Simulation summary

- As4BiGa4In4Sb3 [R3m]: LDA+SOC (remark: doubtful: it includes the strain energy of another functional's geometry) enthalpy of mixing ΔH_mix from the R3m end members InGaAsBi and InGaAsSb 2.750 meV/atom